DFT results

## K2Mg2AsBi (P4mm), Cu incorporated on the Mg sublattice (Cu_Mg), 1 in every 8 substituted
mTASK results
remark: doubtful
net μ_spin per cell: 0.333 μB
maximum spin magnetic moment on a single atom: 0.054 μB

## Si4CGe3 (Cm)
HSE06 results
N(E) within ~0.4 eV of EF: 0.042 states/eV per atom

## La2NiZnO6 (C2/m), neutral La vacancy, 40-atom cell, from the pure elements
PBEsol results
defect formation energy: 12.26 eV

## Zr2PtS6 (C2/m)
rev-vdW-DF2 results
conduction-band effective mass: 1.00 m₀

## SnCdRb2Te4 (I-42m), neutral F interstitial (F_i), 32-atom cell, chemical potentials of the pure elements
r²SCAN+rVV10 results
remark: doubtful
defect formation energy: -1.87 eV

## Hf2MgC (P63/mmc), Ag incorporated on the Mg sublattice (Ag_Mg), 1 in every 8 substituted
PBEsol results
N(E) within ~0.4 eV of EF: 0.651 states/eV per atom

## TaCaGe (P4/nmm), (101) surface plane, d_slab = 10.8 Å
optPBE-vdW results
N(E) within ~0.2 eV of EF: 0.687 states/eV per atom

## epsilon-iron monosilicide, Bi incorporated on the Si sublattice (Bi_Si), 1 in every 16 substituted
r²SCAN results
remark: doubtful: the moment doesn't fit the electron count, so bands are partly filled on this k-mesh
net μ_spin per cell: 15.96 μB
maximum spin magnetic moment on a single atom: 1.424 μB

## SiSTe (P21/c)
PET-OMat-S+D3(BJ) (machine-learned potential) results
bulk modulus: 15 GPa

## AgInBi (F-43m), (110) surface, 7.2 Å film
HSE03 results
work function Φ: 4.37 eV

## TaZr2Te6 (C2/m)
r²SCAN+D3(BJ) results
average spacing between neighboring layers: 6.776 Å

## Cd2Cs2SPo2 (C2/m), (010) surface plane, d_slab = 4.7 Å
r²SCAN results
E_surf: 0.28 J/m^2

## Ag2Pd5Sc, (100) slab, ~8 Å thick ({110} of the parent tetragonal lattice)
HSE12 results
computed bandgap energy: 0.00 eV

## In2NiCo5 (I4/mmm)
PBEsol results
crystal density: 9.640 g/cm3
average nearest-neighbor distance ⟨dNN⟩: 2.589 Å
a: 5.177 Å
lattice parameter c: 7.494 Å
mean nearest-neighbour (NN) distance of nickel for a coordination number of 12: 2.609 Å
mean nearest-neighbour (NN) distance of cobalt for a coordination number of 12: 2.609 Å

## C54-titanium disilicide
HSE03 results
N(E) within ~0.4 eV of EF: 0.294 states/eV per atom

## Bi2RbBr7 (P-1), (010) surface plane, d_slab = 9.1 Å
PET-MAD-S 1.6 (machine-learned potential) results
E_surf: 0.07 J/m^2

## Sn2Ir2Ce (P4/nmm), (100) surface plane, d_slab = 6.6 Å
PBEsol+SOC results
remark: doubtful
magnetic moment per atom: 0.09 μ_B/atom

## YBiV2O8 (I-4m2), H substituting for O (site 2 of 2), 12.5% H
r²SCAN+D3(BJ) results
computed HOMO-LUMO gap: 0.985 eV

## Nb2TiSi6 (C222)
r²SCAN results
N(E) within ~0.4 eV of EF: 0.274 states/eV per atom

## Sc3Y3P2As3Sb (Cm)
HSE06 results
formation energy from the elements: -1.61 eV atom⁻¹

## BaSrCoVO6 (F-43m)
SG4 results
GH: 105.2 GPa
E_Hill: 264.8 GPa
highest zone-center phonon frequency of the computed cell: 715.6 cm^-1
isotropic Poisson ratio (VRH): 0.259
longitudinal sound velocity vl (polycrystalline): 7.095 km/s
shear sound speed (polycrystalline): 4.045 km/s

## Nb5Ba2O9 (P4/mmm), Au incorporated on the Nb sublattice (Au_Nb) (5-fold site), 1 in every 10 substituted
HSE06 results
N(E) within ~0.4 eV of EF: 0.085 states/eV per atom

## Ni3Mg2Si Laves phase, neutral Si antisite on the Ni site (Si_Ni), 24-atom simulation cell
WC results
N(E) within ~0.4 eV of EF: 0.451 states/eV per atom

## Cs2PtI2Br2 (Pmm2)
PBEsol results
volume: 44.4 Å3/atom

## TaNaOCl4 (C2/m), atomically thin sheet, number of layers: 2
rev-vdW-DF2 results
remark: doubtful: the cells may differ in a second way, such as a distortion that only some of them made, so their differences needn't come from the stated change
electron affinity (EA): 5.02 eV

## Zr5Te4 (I4/m), Ti incorporated on the Zr sublattice (Ti_Zr) (7-fold site), 1 in every 15 substituted
HSE06 results
N(E) within ~0.4 eV of EF: 0.538 states/eV per atom

## Mo4WN5 (P-6m2), P incorporated on the N sublattice (P_N) (site 3 of 3), 1 in every 20 substituted
r²SCAN results
a: 2.885 Å
lattice parameter c: 14.38 Å
average nearest-neighbor distance at the 6-coordinate dopant site: 2.341 Å
ΔV/V (per-atom volumes): 2.602 %

## Mg2CaAsSb (P3m1), (11-20) surface plane, d_slab = 11.2 Å
HSE06 results
average nearest-neighbor distance ⟨dNN⟩: 2.760 Å
distance between the top and bottom atomic planes of the slab: 9.614 Å
minimum nearest-neighbour distance: 2.607 Å

## Cu3Fr3As2 (R-3m), Sn incorporated on the As sublattice (Sn_As), 1 in every 8 substituted
PBEsol results
remark: doubtful: the moment doesn't fit the electron count, so bands are partly filled on this k-mesh
net μ_spin per cell: 0.750 μB
maximum spin magnetic moment on a single atom: 0.083 μB

## AuCo2Zr3 (P4/mmm)
PBEsol results
N(E) within ~0.4 eV of EF: 1.096 states/eV per atom

## Sc2AsPO8 (Amm2)
HSE06+BSE results
binding energy of the lowest Q = 0 exciton: 0.856 eV
BSE refractive index at 589 nm: 1.927

## zirconium boride, (10-11) slab, ~13 Å thick, outermost Zr replaced by Hf
HSE06 results
work function Φ: 4.35 eV